First-principles data

formula & case & theory & remark & core-level Zn 2p3/2 binding energy (from the vacuum level of the adsorbate-free surface, calibrated to one measured line) [eV] \\
\hline
ZnO(10$\bar{1}$0) (wurtzite, clean surface) & surface Zn atom (bonded to H and 3 O; level with the adsorbate-free surface's top heavy atom) beside reacted Si2H6 (split into H4Si2 (on O and Zn) and 2 × H (on Zn)), adsorbed at a surface density of 0.75 × 10¹⁴ per cm² & r²SCAN ΔSCF on r²SCAN+rVV10 geometries & its lab check passed, but had no case like this; its calibration, in a metal, may not carry over; other products may be lower & 1026.44 \\